Calculated properties

| Crystal | Symmetry | Case | Theory | Remark | Result |
|---|---|---|---|---|---|
| Cu3Sn | Pmmn | D0a structure, axes b < c < a, in shear on (010) along [100], other stresses relaxed | DFT-r2SCAN | - | separation of the neighboring copper atoms pulled apart most when sheared to 17.5% strain 2.985 Å; separation of the neighboring copper atoms pulled apart most when sheared to 19.2% strain 3.029 Å; separation of the neighboring copper atoms pulled apart most when sheared to 21% strain 3.073 Å |
| Σ99 (771)[1-10] symmetric tilt grain boundary in fcc Cu | - | pulled along its normal at 0 K with the lateral lattice held, 66-site bicrystal 2.5 Å across at its narrowest with boundaries 12 Å apart, 450 eV cutoff, strain counted from the clean bicrystal's length | DFT-r2SCAN | a lower structure of the boundary exists | most-stretched Cu–Cu bond length at 0% strain 2.45 Å; r_void (largest void, to the closest nucleus) at 0% applied strain 2.0 Å |